Computed values

the reaction Mo(N(CH3)2)4* → Mo(N(CH3)2)3* + N(CH3)2* on Mo(110) precovered with 11.4 Si per nm² (periodic surface cell of 1.75 square nanometres) was studied in optB88-vdW//rev-vdW-DF2 (remark: the same calculation in rev-vdW-DF2 missed its lab check on clean surfaces' barriers; the surface itself rearranges; DFT didn't follow the whole path; it binds differently on the clean surface), where its energy of the transition state less that on the clean surface, both relative to the gas equals 2.64 eV.
Within rev-vdW-DF2, BH3* → BH2* + H* on Ru(10-15) with 2.4 Me-amd per nm² (1.69 nm² cell, Me-amd: N,N'-dimethylacetamidinate) (remark: this method missed its lab check on clean surfaces' barriers; the clean surface's cell may differ in width) is found to have an energy of the transition state less that on the clean surface, both relative to the gas of 0.25 eV.
Within RPBE//rev-vdW-DF2, the surface reaction CH3OH* → CH2OH* + H* over Ir(211) in the presence of 1.6 adsorbed acac groups per nm² (1.82 nm² cell, acac: acetylacetonate) (remark: the layer has a lower arrangement that the search missed; the layer rearranges into a higher form than its reference, and a lower one may exist; the search may have missed a lower arrangement of the layer; the clean surface's cell may differ in width) is found to have an energy of the transition state less that on the clean surface, both relative to the gas of -0.15 eV.
Rh(hfac)(CO)2* → Rh(hfac)(CO)* + CO* on Rh(111) + 10.2 Si/nm² (1.57 nm² cell, hfac: hexafluoroacetylacetonate) was studied in optB88-vdW//rev-vdW-DF2 (remark: the same calculation in rev-vdW-DF2 missed its lab check on clean surfaces' barriers; the barrier may be too high, as the path starts above the reactants' lowest state; it binds differently on the clean surface), where its energy of the transition state less that on the clean surface, both relative to the gas equals 1.12 eV.
the reaction AlH3(N(CH3)3)* → AlH2(N(CH3)3)* + H* on Al/Ni-terminated NiAl(110) precovered with 1.2 iPr-amd per nm² (1.64 nm² cell, iPr-amd: N,N'-diisopropylacetamidinate) was studied in optB88-vdW//rev-vdW-DF2 (remark: the same calculation in rev-vdW-DF2 missed its lab check on clean surfaces' barriers; the clean surface's cell may differ in width), where its energy of the transition state less that on the clean surface, both relative to the gas equals 0.25 eV.